Calculated properties

| compound | symmetry | system | theory | remark | result |
|---|---|---|---|---|---|
| SiC | #25 | - | GFN1-xTB (tight binding) | - | lowest Γ-point phonon frequency excluding acoustic modes (imaginary reported as negative) -335.3 cm-1 |
| ReMoS2Te2 | #31 | - | rev-vdW-DF2 | - | formation energy from the elements -0.4 eV/atom |
| delta-WC | - | - | PBEsol | without LO-TO splitting | maximum zone-center phonon frequency (no LO-TO splitting) 623 cm-1 |
| face-centered cubic Ni | - | ferromagnetic (001) planes stacked antiferromagnetically | PBEsol | doubtful: the average over energy may be far from the value at the Fermi level itself, and can even change the other way | N(E) within ~0.4 eV of EF 2.121 states/eV per atom |